r2SCAN gives K3LiTh2O6 (C2/m) a field gradient Vzz (Li) of 0.08 ×10²¹ V/m², a field gradient's asymmetry (Li) of 0.49, a quadrupole coupling size (Li) of 0.077 MHz, a highest NQR line (Li) of 0.040 MHz, a field gradient Vzz (Th) of 40.3 ×10²¹ V/m² and a field gradient's asymmetry (Th) of 0.09.
r2SCAN predicts that BaMgAg4In2 intermetallic (R-3m) has a theoretical band gap of 0.0 eV.
r2SCAN gives Ca2Pd2Cd intermetallic (Immm) a plasma frequency of 5.11 eV, a rms Fermi velocity of 7.47 ×10⁵ m/s, a resistivity times mean free path of 14.8 ×10⁻¹⁶ Ω m², a lowest plasma frequency of 4.64 eV, a highest plasma frequency of 5.77 eV and a resistivity times mean free path along best axis of 12.0 ×10⁻¹⁶ Ω m².
r2SCAN predicts that yttrium platinum silicide (YPt3Si2) (C2/m) has a states at Fermi level with spin-orbit coupling of 0.46 per eV per atom and a cohesive energy with spin-orbit coupling of 5.89 eV/atom.
r2SCAN predicts that Mg6RhAu5 intermetallic (Cmmm) has a states at the Fermi level per eV per atom of its element (Rh 4d) of 0.64 and a states at the Fermi level per eV per atom of its element (Au 5d) of 0.054.
r2SCAN gives FeRhPt3 intermetallic (Cmcm) a plasma frequency of 4.58 eV, a rms Fermi velocity of 4.29 ×10⁵ m/s, a resistivity times mean free path of 12.3 ×10⁻¹⁶ Ω m², a lowest plasma frequency of 3.89 eV, a highest plasma frequency of 5.06 eV and a resistivity times mean free path along best axis of 10.0 ×10⁻¹⁶ Ω m².
HSE06 predicts that C13H17ClN2O (P-1) has a theoretical band gap of 4.9 eV.
r2SCAN predicts that Y2CuGa12 intermetallic (P4/nbm) has an energy of formation of -0.3 eV/atom.